Task: estimate the r2SCAN meta-GGA result for VCr₂Rh₉ [P4/mmm].
Answer: volume scaling exponent of the magnetic moment 2.08 and bulk modulus 241 GPa

Q: What does r2SCAN meta-GGA give for MnNi₅P [P4/mmm]?
A: The volume scaling exponent of the magnetic moment is 0.77 and the bulk modulus is 192 GPa.